Calculated properties

| crystal | space group | system | functional | result |
|---|---|---|---|---|
| GaCr4Se8 | F-43m | - | hybrid DFT (HSE06) | theoretical bandgap energy 0.00 eV |
| RbZnAuS2 | Cmme | - | DFT (r2SCAN) | G 9 GPa; Young's modulus E 24 GPa |
| orthorhombic Nb2Bi2SrO9(511) slab | Cmc21 | - | r²SCAN+rVV10 | surface energy per unit area 1.12 J/m² |
| hexagonal OsB | P-6m2 | - | DFT (r2SCAN) | theoretical bandgap energy 0.00 eV |
| tetragonal ordered Mg0.25Cd0.25Zn0.5O | I-42m | - | DFT (r2SCAN) | κ_lat along the a axis at 300 K from the phonon Boltzmann equation in r2SCAN 15.40 W m-1 K-1; κph(300 K) parallel to b from the Peierls–Boltzmann equation at the r²SCAN level 15.40 W m-1 K-1; phonon thermal conductivity along the c axis at 300 K from r2SCAN Boltzmann transport calculations 11.83 W m-1 K-1; MFP below which phonons contribute 50% of κ_lat at 300 K (r²SCAN, BTE) 114.3 nm; average LTC at 300 K excluding isotope scattering, from r2SCAN Boltzmann transport calculations 14.87 W m-1 K-1; Γ_4ph/Γ_total of heat-carrying phonons at 300 K (r2SCAN, BTE) 9.1 % |
| cubic Mo7Nb9 | Pm-3m | - | DFT (r2SCAN) | line resistivity at 8 nm linewidth and 300 K (square cross-section, r2SCAN with any spin-orbit coupling correction) 15.2 uOhm cm; Drude momentum relaxation time of electrons at 300 K in r2SCAN, with any spin-orbit coupling correction included 13.7 fs; ρph(77 K) from Ziman's formula (r2SCAN, with any SOC correction) 0.71 uOhm cm; plasma energy ħω_p calculated with r2SCAN, including any SOC shift 7.93 eV; d ln ρe-ph/dT at T = 300 K (r2SCAN, SOC-corrected where applicable) 0.374 % per K; r2SCAN electrical resistivity anisotropy ratio (max/min, including any SOC correction) 1.00 |
| hexagonal WSi2 | P6222 | - | hybrid DFT (HSE06) | net spin moment 0.00 μB per atom |
| orthorhombic RuZr3O | Pnma | spin-restricted | DFT (r2SCAN) | mean atomic volume 16.8 Å3/atom |